{"formula": "clean (0001) surface of β-Si3N4", "case": "C atom (bonded to 3 H and C; one of 4 alike) of intact adsorbed Zr(NEtMe)4, 0.67 nm⁻² coverage", "xc": "r²SCAN ΔSCF on r²SCAN+rVV10 geometries", "remark": "not checked against measurements; the surface is metastable, as it has a lower form; partly dissociated, with a bond stretched by over 18%", "core-level C 1s binding-energy shift (relative to C bonded to 3 H and C in gaseous Zr(NEtMe)4) [eV]": 0.37, "initial-state part of the C 1s shift (relative to C bonded to 3 H and C in gaseous Zr(NEtMe)4) [eV]": 1.34, "final-state (screening) part of the C 1s shift (relative to C bonded to 3 H and C in gaseous Zr(NEtMe)4) [eV]": -0.97}
{"formula": "SiO2(101) (α-cristobalite, single SiOH: 4.9 nm⁻²)", "case": "C atom (in a molecule with no bond to the surface; bonded to O and 3 C) of intact adsorbed tBuOH, 0.61 nm⁻² coverage", "xc": "r²SCAN ΔSCF on r²SCAN+rVV10 geometries", "remark": "not checked against measurements", "core-level C 1s binding-energy shift (relative to C bonded to O and 3 C in gaseous tBuOH) [eV]": 0.27, "initial-state part of the C 1s shift (relative to C bonded to O and 3 C in gaseous tBuOH) [eV]": 0.94, "final-state (screening) part of the C 1s shift (relative to C bonded to O and 3 C in gaseous tBuOH) [eV]": -0.67}
{"formula": "clean (110)-oriented In0.5Ga0.5As surface", "case": "C atom (bonded to H, N and C; one of 2 alike) of intact adsorbed pyridine, 0.69 nm⁻² coverage", "xc": "r²SCAN ΔSCF on r²SCAN+rVV10 geometries", "remark": "not checked against measurements; the alloy is an ordered stand-in; less sure, as electrons probably drifted into a level that the hole pulls down", "core-level C 1s binding-energy shift (relative to C bonded to H, N and C in gaseous pyridine) [eV]": -0.45, "final-state (screening) part of the C 1s shift (relative to C bonded to H, N and C in gaseous pyridine) [eV]": -2.14}
{"formula": "Si0.5Ge0.5(100)-(2×1):H with one H per dimer atom", "case": "C atom (in C9H21O3Ti; bonded to 3 H and C; one of 6 alike) of the adsorbed product of the step Si-H* + Ti(OiPr)4 → Si-Ti(OiPr)3* + iPrOH, 0.82 nm⁻² coverage", "xc": "PBEsol ΔSCF on r²SCAN+rVV10 geometries", "remark": "not checked against measurements; one random arrangement of the alloy; the product may have lower forms", "core-level C 1s binding-energy shift (relative to C bonded to 3 H and C in gaseous Ti(OiPr)4) [eV]": -0.32}